Calculated properties

## AuIr2Mg6 (No. 164)
PET-OMAD-S (machine-learned potential) results
shear modulus (Hill average): 27.56 GPa
Young's modulus (Hill average): 74.27 GPa
elastic constant C11: 161.1 GPa
elastic constant C12: 70.51 GPa
elastic constant C13: 34.74 GPa
elastic constant C33: 137.2 GPa

## NaSrZnBi (F-43m)
DFT-PBEsol results
shear modulus (Hill average): 16.47 GPa
Young's modulus (Hill average): 41.39 GPa
elastic constant C11: 50.90 GPa
elastic constant C12: 17.11 GPa
elastic constant C44: 16.19 GPa

## Ca6Ni3Pd2Rh (Immm)
PET-OMat-S (machine-learned potential) results
shear modulus (Hill average): 10.28 GPa
Young's modulus (Hill average): 29.02 GPa
highest zone-centre vibration of the computed cell: 222.8 cm⁻¹
energy of mixing from Ca2NiPd and Ca2NiRh in the Fm-3m structure: 1.844 meV/atom
Poisson's ratio (Hill average): 0.412
longitudinal speed of sound in a polycrystal: 3.745 km/s

## K2H2SSe (No. 6)
SevenNet-l3i5 (machine-learned potential) results
shear modulus (Hill average): 6.59 GPa
Young's modulus (Hill average): 17.07 GPa
Poisson's ratio (Hill average): 0.295
longitudinal speed of sound in a polycrystal: 3.283 km/s
transverse speed of sound in a polycrystal: 1.771 km/s
elastic Debye temperature: 200.8 K

## PtPd2Cu (Cmmm)
EAM (force field) results
shear modulus (Hill average): 60.65 GPa
Young's modulus (Hill average): 166.2 GPa
Poisson's ratio (Hill average): 0.370
longitudinal speed of sound in a polycrystal: 4.572 km/s
transverse speed of sound in a polycrystal: 2.075 km/s
elastic Debye temperature: 289.7 K

## FeNaO3 (No. 167)
DFT-r2SCAN results
remark: not the ground state
shear modulus (Hill average): 69.21 GPa
Young's modulus (Hill average): 182.5 GPa
largest spin moment on one atom: 2.384 μB
Poisson's ratio (Hill average): 0.319
longitudinal speed of sound in a polycrystal: 7.660 km/s

## BaCaAs2 (P-6m2)
optB88-vdW results
shear modulus (Hill average): 23.89 GPa
Young's modulus (Hill average): 60.12 GPa
elastic constant C11: 71.56 GPa
elastic constant C12: 32.02 GPa
elastic constant C13: 22.37 GPa
elastic constant C33: 76.62 GPa

## LiBa2CuBi2 (P-6m2)
PET-MAD-S 1.6+D3(BJ) (machine-learned potential) results
shear modulus (Hill average): 21.88 GPa
Young's modulus (Hill average): 53.90 GPa
elastic constant C11: 71.26 GPa
elastic constant C12: 15.10 GPa
elastic constant C13: 23.67 GPa
elastic constant C33: 40.58 GPa

## Ta5Sn (Cmmm)
MACE-MPA-0 (machine-learned potential) results
shear modulus (Hill average): 54.93 GPa
Young's modulus (Hill average): 151.6 GPa
Poisson's ratio (Hill average): 0.380
longitudinal speed of sound in a polycrystal: 4.329 km/s
transverse speed of sound in a polycrystal: 1.906 km/s
elastic Debye temperature: 241.2 K

## TlAgSe (No. 62)
DFT-PBEsol results
shear modulus (Hill average): 14.10 GPa
Young's modulus (Hill average): 38.88 GPa
Poisson's ratio (Hill average): 0.379
longitudinal speed of sound in a polycrystal: 2.796 km/s
transverse speed of sound in a polycrystal: 1.234 km/s

## MoNb2Zr (No. 123)
PET-OMat-S (machine-learned potential) results
shear modulus (Hill average): 35.46 GPa
Young's modulus (Hill average): 98.14 GPa
elastic constant C11: 245.9 GPa
elastic constant C12: 112.2 GPa
elastic constant C13: 91.34 GPa
elastic constant C33: 197.9 GPa

## K4H3Br (No. 47)
PET-MAD-S 1.6 (machine-learned potential) results
shear modulus (Hill average): 10.03 GPa
Young's modulus (Hill average): 24.62 GPa
highest zone-centre vibration of the computed cell: 658.5 cm⁻¹
Poisson's ratio (Hill average): 0.228
longitudinal speed of sound in a polycrystal: 3.943 km/s
transverse speed of sound in a polycrystal: 2.340 km/s

## SnTi2LaC (No. 123)
PET-OMat-S (machine-learned potential) results
shear modulus (Hill average): 46.57 GPa
Young's modulus (Hill average): 119.6 GPa
elastic constant C11: 188.5 GPa
elastic constant C12: 94.45 GPa
elastic constant C13: 30.97 GPa
elastic constant C33: 157.9 GPa

## Hg2Zn3Se2Te3 (R3m)
Stillinger-Weber (force field) results
shear modulus (Hill average): 20.13 GPa
Young's modulus (Hill average): 53.75 GPa
elastic constant C11: 77.98 GPa
elastic constant C12: 39.55 GPa
elastic constant C13: 40.12 GPa
elastic constant C33: 95.24 GPa

## MoY3O6 (No. 148)
CHGNet 0.3.0 (machine-learned potential) results
shear modulus (Hill average): 35.82 GPa
Young's modulus (Hill average): 97.00 GPa
elastic constant C11: 167.6 GPa
elastic constant C12: 79.70 GPa
elastic constant C13: 92.83 GPa
elastic constant C33: 134.1 GPa

## NbScSr2O6 (No. 12)
MACE-MPA-0 (machine-learned potential) results
shear modulus (Hill average): 75.38 GPa
Young's modulus (Hill average): 192.3 GPa
Poisson's ratio (Hill average): 0.275
longitudinal speed of sound in a polycrystal: 6.971 km/s
transverse speed of sound in a polycrystal: 3.881 km/s
elastic Debye temperature: 539.4 K